First-principles data

Calculations on In3AgLa2 (P3m1, no. 156) with GGA-PBEsol (remark: without LO-TO splitting) yield a highest phonon wavenumber at q = 0 (without LO–TO splitting) of 157 cm⁻¹.
Calculations on AlIn3P3As (Amm2, no. 38) with r2SCAN+D3(BJ)-ATM (remark: without LO-TO splitting) yield a highest phonon wavenumber at q = 0 (without LO–TO splitting) of 405 cm⁻¹.
Calculations on Rh2HfSc (Fm-3m, no. 225) with HSE (remark: without LO-TO splitting) yield a highest phonon wavenumber at q = 0 (without LO–TO splitting) of 240 cm⁻¹.
With HSE, we obtain for Sn2Mg4BaSi (P4/mmm, no. 123) (remark: without LO-TO splitting) a highest phonon wavenumber at q = 0 (without LO–TO splitting) of 294 cm⁻¹.
With r²SCAN, we obtain for RbBrF2 (R-3m, no. 166) (-1.5% equibiaxial strain in (0001)) (remark: without LO-TO splitting) a highest phonon wavenumber at q = 0 (without LO–TO splitting) of 458 cm⁻¹.
Calculations on CsYS2 (P63/mmc) with r²SCAN (remark: without LO-TO splitting) yield a highest phonon wavenumber at q = 0 (without LO–TO splitting) of 309 cm⁻¹.
Calculations on Co2LaSi (R-3m, no. 166) with r²SCAN (remark: without LO-TO splitting) yield a highest phonon wavenumber at q = 0 (without LO–TO splitting) of 378 cm⁻¹.
Calculations on Ru2MoTi3 (Cmmm, no. 65) with r²SCAN (remark: without LO-TO splitting) yield a highest phonon wavenumber at q = 0 (without LO–TO splitting) of 282 cm⁻¹.